DFT results

CaMgBi₂ (I4/mmm, tetragonal) / r2SCAN+rVV10 / avg. Bader vol. (Ca): 16.0 Å3 / avg. Bader vol. (Mg): 7.9 Å3 / avg. Bader vol. (Bi): 46.9 Å3
Ca₂MgAu₂Ga₃ (Cm, monoclinic) / DFT-r2SCAN / avg. Bader vol. (Ca): 14.1 Å3 / avg. Bader vol. (Mg): 8.0 Å3 / avg. Bader vol. (Au): 30.7 Å3 / avg. Bader vol. (Ga): 22.2 Å3
EuCuOSe (P4/nmm) / DFT-r2SCAN / avg. Bader vol. (Eu): 17.0 Å3 / avg. Bader vol. (Cu): 13.4 Å3 / avg. Bader vol. (O): 13.1 Å3 / avg. Bader vol. (Se): 26.8 Å3
Y₁₂Cu₅Al (Immm, orthorhombic) / DFT-r2SCAN / avg. Bader vol. (Y): 22.4 Å3 / avg. Bader vol. (Cu): 29.6 Å3 / avg. Bader vol. (Al): 45.5 Å3
C₁₀H₁₆N₆NiO₆ (P2₁/c, monoclinic) / r2SCAN+rVV10 / avg. Bader vol. (Ni): 9.0 Å3 / avg. Bader vol. (C): 8.4 Å3 / avg. Bader vol. (O): 14.7 Å3 / avg. Bader vol. (N): 15.5 Å3 / avg. Bader vol. (H): 5.3 Å3
half-Heusler LuNiSb (F4̄3m, cubic) / DFT-r2SCAN / avg. Bader vol. (Lu): 14.9 Å3 / avg. Bader vol. (Ni): 16.5 Å3 / avg. Bader vol. (Sb): 29.0 Å3
NaCaMgCrSi₄O₁₂ (C2, monoclinic) / r2SCAN+U / avg. Bader vol. (Na): 7.9 Å3 / avg. Bader vol. (Ca): 11.4 Å3 / avg. Bader vol. (Mg): 4.5 Å3 / avg. Bader vol. (Cr): 7.8 Å3 / avg. Bader vol. (Si): 2.8 Å3 / avg. Bader vol. (O): 14.3 Å3
Sc5In4 (P63/mcm) / DFT-r2SCAN / avg. Bader vol. (Sc): 13.8 Å3 / avg. Bader vol. (In): 34.6 Å3
BeAs2 (P21/c) / DFT-r2SCAN / avg. Bader vol. (Be): 2.7 Å3 / avg. Bader vol. (As): 27.6 Å3
Ag₃TeS₃Br (R3m, rhombohedral) / r2SCAN+rVV10 / avg. Bader vol. (Ag): 20.7 Å3 / avg. Bader vol. (Te): 29.4 Å3 / avg. Bader vol. (S): 25.1 Å3 / avg. Bader vol. (Br): 34.0 Å3
NiTi3Sn2(PO4)6 (R3) / r2SCAN+U / avg. Bader vol. (Ni): 9.1 Å3 / avg. Bader vol. (Ti): 6.8 Å3 / avg. Bader vol. (Sn): 24.1 Å3 / avg. Bader vol. (P): 2.8 Å3 / avg. Bader vol. (O): 15.5 Å3
Au₄Ga₃Sn₃ (P3m1, trigonal) / DFT-r2SCAN / avg. Bader vol. (Au): 24.6 Å3 / avg. Bader vol. (Ga): 17.0 Å3 / avg. Bader vol. (Sn): 21.9 Å3